DFT results

SeO₂ in I4₁/amd | rev-vdW-DF2 (remark: doubtful) | energy relative to the P1 structure: 331.3 meV/atom
rutile-type SiO₂ | BKS (force field) | energy relative to the P1 structure: -271.2 meV/atom
ZrSeTe in C2/m | HSE06+D3(BJ) (remark: doubtful: it includes the strain energy of another functional's geometry) | energy relative to the P1 structure: -4.03 meV/atom
AlSe₂ in Pa3̄ | PBEsol+D3(BJ) (remark: doubtful: it includes the strain energy of another functional's geometry) | energy relative to the P1 structure: -8.76 meV/atom